| Formula | Space group | Method | Bulk elastic modulus [GPa] |
|---|---|---|---|
| Ni5Pd2Co | Immm | EAM (force field) | 162 |